First-principles data

compound	symmetry	system	theory	remark	highest zone-center phonon [cm⁻¹]
rhombohedral Au1 La1 O2	R$\bar{3}$m	+1% biaxial strain parallel to (0001)	PBEsol	without LO-TO splitting	639
rhombohedral In1 Se2 Y1	R3m	-	r²SCAN	without LO-TO splitting	197
tetragonal Ag1 Cs1 O4 Os1	I$\bar{4}$	-	MACE-MPA-0 (machine-learned potential)	without LO-TO splitting	813
monoclinic Al1 As2 In3 Sb2	C2	1.5 GPa	HSE06	without LO-TO splitting	348